First-principles data

Calculations on SiMe3(NMe2) adsorbed on chlorinated rutile TiO2(110), with 2.6 terminal Cl and 2.6 bridging Cl per nm² (coverage 0.87 per nm², intact) with HSE06-D3//r²SCAN+rVV10 (remark: not checked against measurements; the program warned about an electronic state; the gap nearly closes, so it's sensitive to the cell and method; depends on the slab's thickness) yield a ΔE_ads (negative means binding) of -0.95 eV.
Calculations on 1,3-cyclohexadiene adsorbed on Ru(10-15) (chd: 1,3-cyclohexadiene) with optB88-vdW//rev-vdW-DF2 (remark: the same calculation in rev-vdW-DF2 missed its lab check) yield a binding energy to the surface (negative if bound) of -2.97 eV and a ΔE_form (ref. CH4(g) and H2(g)) of 3.54 eV.
With vdW-DF2, we obtain for atomic O adsorbed on bare Ni(100) (coverage 1.04 per nm²) (remark: the same calculation in r2SCAN+rVV10 missed its lab check) a ΔE_ads (negative means binding) of -5.23 eV and an adsorption energy relative to ½ O2 of -2.53 eV.
With HSE06-D3//r²SCAN+rVV10, we obtain for CF3COOH adsorbed on bare Ge(100), with buckled dimers (p(2×2)) (coverage 0.78 per nm², intact) (remark: the same calculation in r2SCAN+rVV10 missed its lab check) a ΔE_ads (negative means binding) of -0.83 eV.
Calculations on atomic H adsorbed on bare α-Al2O3(0001) (coverage 0.73 per nm²) with rev-vdW-DF2//r²SCAN+rVV10 (remark: not checked against measurements) yield a ΔE_ads (negative means binding) of -1.27 eV and an adsorption energy relative to ½ H2 of 1.16 eV.
With r²SCAN+rVV10, we obtain for trisilylamine adsorbed on a free monolayer of MoS2 (coverage 0.72 per nm², intact) (remark: not checked against measurements) a ΔE_ads (negative means binding) of -0.45 eV.
Calculations on the SiH3(NiPr2)/MgO(100) adsorption system with a bare substrate (coverage 0.71 per nm², intact) with ωB97M-V//r²SCAN+rVV10 (remark: not checked against measurements) yield a ΔE_ads (negative means binding) of -1.07 eV.
With RPBE-D3//r²SCAN+rVV10, we obtain for SiH2(NHtBu)2 adsorbed on hydroxylated hexagonal La2O3(0001), with 10.0 OH per nm² (coverage 0.83 per nm², intact) (remark: not checked against measurements; one of several forms of this termination; the surface is metastable, as it has a lower form; a bond of the surface opens) a ΔE_ads (negative means binding) of -1.01 eV.
Calculations on CF2 adsorbed on dehydrated a-SiO2 with strained, exposed Si sites and a free OH density of 1.4 nm⁻² (coverage 0.69 per nm², intact) with RPBE-D3//r²SCAN+rVV10 (remark: the same calculation in r2SCAN+rVV10 missed its lab check; one small patch, and a learned potential made the glass; the surface is metastable, as it has a lower form; at best metastable, as a reacted form is lower in r2SCAN+rVV10) yield a ΔE_ads (negative means binding) of -0.30 eV.
With rev-vdW-DF2//r²SCAN+rVV10, we obtain for AlMe3 adsorbed on Si(100)-(2×1), with one NH2 and one H on each dimer, and every NH2 on the same side of the row (coverage 0.85 per nm², intact) (remark: not checked against measurements; counts from the monomer, though the vapour can be largely dimers) a ΔE_ads (negative means binding) of -1.22 eV.
With ωB97M-V//r²SCAN+rVV10, we obtain for adsorption structure of AsH3 on bare, non-hydroxylated m-HfO2(-111) (coverage 0.76 per nm², intact) (remark: not checked against measurements) a ΔE_ads (negative means binding) of -0.67 eV.
Calculations on NH3 adsorbed on fluorinated wurtzite ZnO(0001), with 5.6 bridging F per nm² (coverage 0.92 per nm², intact) with HSE06-D3//r²SCAN+rVV10 (remark: not checked against measurements; the slab has an unscreened polarization field; a bond of the surface opens) yield a ΔE_ads (negative means binding) of -1.34 eV.